DFT results

2D GeSe (monolayer, SnS prototype), -4% in-plane biaxial strain, relaxed starting from a polar phase
functional: r2SCAN
remark: not checked against measurements
valence band maximum relative to the vacuum above: -4.586 eV
conduction band minimum relative to the vacuum above: -3.482 eV

5-layer stack of BN in Ab Bc Ca Ac Cb stacking, site letters run upward through the stack, cations lowercase and anions uppercase
functional: r2SCAN+rVV10
remark: not checked against measurements
valence band maximum relative to the vacuum above (at K): -5.729 eV
share of the valence band maximum on layer 1 from the bottom: 100 %
share of the valence band maximum on layer 2 from the bottom: 0.00 %
share of the valence band maximum on layer 3 from the bottom: 0.00 %
share of the valence band maximum on layer 4 from the bottom: 0.00 %
share of the valence band maximum on layer 5 from the bottom: 0.00 %

van der Waals heterostructure of monolayer HfS₂ on polar monolayer Ga₂S₃ (α-In₂Se₃ structure), 1×1 HfS₂ on the tetrahedral side of a 1×1 polar layer strained to match, P toward HfS₂
functional: r2SCAN+rVV10
remark: not checked against measurements
valence band maximum relative to the vacuum above (at 0.31 of the way from Γ to M): -5.682 eV
share of the valence band maximum on layer 1 from the bottom: 100 %
share of the valence band maximum on layer 2 from the bottom: 0.00 %
conduction band minimum relative to the vacuum above (at M): -5.129 eV
share of the conduction band minimum on layer 1 from the bottom: 1 %
share of the conduction band minimum on layer 2 from the bottom: 99 %

a parallel bilayer of WS2 in AbA BcB stacking, under a vertical pressure of 8 GPa, sites lettered from the bottom, anions in capitals
functional: optB86b-vdW
remark: not checked against measurements
valence band maximum relative to the vacuum above: -5.157 eV
conduction band minimum relative to the vacuum above: -4.230 eV

a 5-layer stack of WSe2 in AbA CaC AbA BaB AcA stacking, sites lettered from the bottom, anions in capitals
functional: rev-vdW-DF2
remark: not checked against measurements
valence band maximum relative to the vacuum above: -5.149 eV
conduction band minimum relative to the vacuum above: -4.102 eV

van der Waals heterostructure of monolayer ZrS₂ on polar monolayer Ga₂Se₃ (α-In₂Se₃ structure), 1×1 ZrS₂ on the tetrahedral side of a 1×1 polar layer strained to match, P toward ZrS₂
functional: rev-vdW-DF2
remark: not checked against measurements; rough, as the gap is nearly or fully closed
valence band maximum relative to the vacuum above: -5.476 eV
conduction band minimum relative to the vacuum above: -5.534 eV

a parallel bilayer of MoS2 in AbA BcB stacking, at -1% biaxial strain, sites lettered from the bottom, anions in capitals
functional: rev-vdW-DF2 with spin-orbit coupling
remark: not checked against measurements
valence band maximum relative to the vacuum above (at Γ): -5.810 eV
share of the valence band maximum on layer 1 from the bottom: 47 %
share of the valence band maximum on layer 2 from the bottom: 53 %
conduction band minimum relative to the vacuum above (at 0.53 of the way from Γ to K): -4.510 eV
share of the conduction band minimum on layer 1 from the bottom: 60 %
share of the conduction band minimum on layer 2 from the bottom: 40 %

3-layer MoSe₂ with AbA BcB CaC stacking, site letters run upward through the stack, cations lowercase and anions uppercase
functional: rev-vdW-DF2
remark: not checked against measurements
valence band maximum relative to the vacuum above: -5.318 eV
conduction band minimum relative to the vacuum above: -4.308 eV